DFT results

With r2SCAN meta-GGA, we obtain for Hf$_{3}$GaN (Cmcm, #63) a unit-cell parameter a of 3.341 Å, a b lattice parameter of 11.23 Å and a unit cell dimension c of 8.703 Å.

With DFT (PBEsol), we obtain for MnFe3CoPd2Ni (C2/m) a crystallographic density D$_{x}$ of 9.410 g/cc, a mean nearest-neighbour distance of 2.566 Å, a unit-cell parameter a of 7.178 Å, a b lattice parameter of 7.338 Å, a unit cell dimension c of 5.157 Å and a ∠(a, c) of the conventional cell of 134.1 °.

Calculations on a neutral Ag vacancy in Sc4Au2AgGa (R-3m) (32-atom cell, from the pure elements) with HSE06 hybrid DFT (remark: doubtful: it includes the strain energy of another functional's geometry) yield a formation enthalpy of 1.00 eV.

With MACE-MPA-0 (machine-learned potential), we obtain for a neutral Nb-site vacancy in TiNbCo$_{6}$ (Fm-3m, #225) (vs. pure elements, 32 atoms/cell) a formation enthalpy of 3.14 eV.

With DFT (PBEsol), we obtain for the (110) surface of Fe2CoGe (F-43m) (8.0 Å film) a mean density of states in a window of roughly ±0.2 eV centred on E$_{F}$ of 0.867 states/eV per atom, a spin polarization near E$_{F}$ of -32.62 % and a maximum atom-resolved spin moment of 2.753 μB.

Calculations on MgHgZnTe$_{3}$ (Imm2, #44) with MVS yield a calculated band-gap energy of 2.34 eV.

Calculations on Ta4NiP (P4/mcc) with r2SCAN+rVV10 yield a mean atomic volume of 15.3 Å3/atom.

With PBEsol+SOC, we obtain for a Sn substitutional on Sb in RbKNaSb (F-43m, #216) (1 of 8 replaced) (remark: doubtful: the moment doesn't fit the electron count, so bands are partly filled on this k-mesh) a cell spin magnetic moment of 0.697 μB, a maximum atom-resolved spin moment of 0.154 μB and a max. abs. orbital moment on a single atom of 0.035 μB.

Calculations on an As substitutional on Ge in Hf$_{3}$Ru$_{4}$Ge (Pmmm, #47) (1 of 4 replaced) with r2SCAN meta-GGA yield a substitutional energy of 0.72 eV.

With HSE06 hybrid DFT, we obtain for a Zr substitutional on Nb in Ti$_{4}$NbAl$_{11}$ (P4mm, #99) (1 of 4 replaced) a mean density of states in a window of roughly ±0.4 eV centred on E$_{F}$ of 0.314 states/eV per atom.

Calculations on the ordered Ag$_{3}$In$_{0.5}$Al$_{0.5}$ (11-20) surface (R-3, #148) (film 3.8 angstroms in thickness) with DFT-LDA yield a workfunction of 4.74 eV.

Calculations on the (11-20) surface of IrCo3Ni (R3m) (6.4 Å film) with DFT-LDA yield a mean density of states in a window of roughly ±0.2 eV centred on E$_{F}$ of 1.415 states/eV per atom, a spin polarization near E$_{F}$ of -38.51 % and a maximum atom-resolved spin moment of 1.842 μB.

Calculations on Be3HgS4 (P-43m) with DD-r2SCANH yield a calculated band-gap energy of 3.83 eV.

Calculations on a 2D form of ordered WSe$_{1.5}$Te$_{0.5}$ (P2/m, #10) (2 layers thick) with r2SCAN+D3(BJ) yield a calculated band-gap energy of 1.22 eV.

With r2SCAN meta-GGA, we obtain for the CsHg$_{2}$GaSe$_{4}$ (100) surface (I222, #23) (film 13.3 angstroms in thickness) an ionization potential of 5.51 eV.

With HSE06 hybrid DFT, we obtain for the Cu$_{2}$GeSe$_{3}$ (100) surface (Cmc2$_{1}$, #36) (film 5.8 angstroms in thickness) an electron affinity χ of 4.07 eV.

Calculations on a neutral Mo-site vacancy (6-fold site) in Mo$_{10}$Si$_{5}$P (C2, #5) (vs. pure elements, 32 atoms/cell) with PET-OMat-S (machine-learned potential) yield a formation enthalpy of 1.78 eV.

Calculations on Ti3TaRu4 (P4/mmm) with PET-MAD-S 1.6 (machine-learned potential) yield a lowest optical phonon frequency at Γ (imaginary shown as negative) of 68.11 cm-1.

Calculations on neutral antisite S on the Pb sublattice (site 1 of 2) in PbSnSSe (Cm, #8) (cell size N$_{atoms}$ = 36) with SOGGA11 yield a calculated E$_{gap}$ (HOMO-LUMO) of 0.148 eV.

With r2SCAN+rVV10, we obtain for a Mg substitutional on Hf in Hf$_{2}$S (P6$_{3}$/mmc, #194) (1 of 16 replaced) a mean density of states in a window of roughly ±0.4 eV centred on E$_{F}$ of 0.300 states/eV per atom.

Calculations on a Si substitutional on Ge in BaMg$_{2}$Zn$_{2}$Ge$_{2}$ (R-3m, #166) (1 of 8 replaced) with r2SCAN meta-GGA (remark: doubtful) yield a mean density of states in a window of roughly ±0.4 eV centred on E$_{F}$ of 0.208 states/eV per atom.

Calculations on HfTaNbWSi$_{2}$ (Cm, #8) with DFT (PBEsol) yield a mean atomic volume of 16.0 Å3/atom.

With DFT-LDA, we obtain for Sc$_{5}$GaN$_{6}$ (P4/mmm, #123) a calculated E$_{gap}$ (HOMO-LUMO) of 0.000 eV.

Calculations on a neutral S-on-Sn antisite (site 1 of 4) in Sn4S3Se2Te3 (P3m1) (36-atom cell) with HSE06+D3(BJ) yield a mean density of states in a window of roughly ±0.4 eV centred on E$_{F}$ of 0.120 states/eV per atom.